First-principles data

amorphous hafnium aluminum oxynitride (Al/(Hf+Al) = 0.42, N/(N+O) = 0.31) was studied in r2SCAN+rVV10 (remark: a learned potential made the glass), where its density (d) equals 7.516 g/cm³, its modulus of elasticity equals 165 GPa, its average coordination number of the cations equals 5.36, its mean nearest-neighbour bond distance equals 2.024 Å and its formation energy equals -2.86 eV per atom.
amorphous aluminum lanthanum boron oxynitride (La/(Al+La+B) = 0.21, B/(Al+La+B) = 0.14, N/(N+O) = 0.42) was studied in r2SCAN+rVV10 (remark: a learned potential made the glass), where its density (d) equals 3.918 g/cm³, its modulus of elasticity equals 123 GPa, its average coordination number of the cations equals 4.52, its mean nearest-neighbour bond distance equals 2.026 Å and its formation energy equals -2.42 eV per atom.
Within r2SCAN with HSE06's shift, a-Al0.53Si0.47O1.73 (remark: a learned potential made the glass) is found to have a calculated Tauc optical gap of 6.35 eV and a n(633 nm) of 1.576.
amorphous hafnium zirconium lanthanum oxynitride (Zr/(Hf+Zr+La) = 0.36, La/(Hf+Zr+La) = 0.25, N/(N+O) = 0.06) was studied in r2SCAN+rVV10 (remark: a learned potential made the glass), where its density (d) equals 7.138 g/cm³, its modulus of elasticity equals 116 GPa, its average coordination number of the cations equals 6.44, its mean nearest-neighbour bond distance equals 2.230 Å and its formation energy equals -3.59 eV per atom.